At the DD-PBE0 on r²SCAN geometries level, an extra Ir atom in amorphous Y2O3 (charge -1, Fermi level at mid-gap, mean over cells' lowest sites) (remark: not checked against measurements; a learned potential made the glass) shows a solution energy (against a free Ir atom) of -3.05 eV.
At the DD-RSH-CAM level, Fe(i) in cubic In4AsP3 [P-43m, No. 215] (ordered alloy) (remark: this charge state isn't settled) shows a distance from the Fe atom to its nearest neighbour, P (charge +2) of 2.47 Å.
According to HISS, interstitial O atom in the vicinity of the a-ZrO2/a-Al2O3 interface (distance to interface 2 = 5.1 Å, in a-Al2O3, CN(O) = 2 at q = +2, CN(Al) = 3 at q = -2, EF - E_VBM(a-ZrO2) = 0, μ referenced to O2 molecules) (remark: one site in one model; the defect moves or rebonds away from this site; not converged with the cell's size; not checked against measurements) has a formation energy (charge -2) of 5.93 eV.
At the RPBE on rescaled r²SCAN geometries level, S(i) in cubic Pt-Al compound PtAl2 [Fm-3m, No. 225] (S_Pt plus the kicked-out Pt atom, p_H2S = p_H2 = 1 bar, competing compounds not considered) (remark: not checked against measurements; the lowest interstitial has a host atom off its site, which may take a high barrier to reach; in the undisturbed crystal it would dissolve less, bind to vacancies much more strongly and perhaps move faster) shows a log10 of the solubility in S atoms per host atom (100 °C) of -7.0, a log10 of the solubility in S atoms per host atom (400 °C) of -4.6 and a log10 of the solubility in S atoms per host atom (800 °C) of -3.4.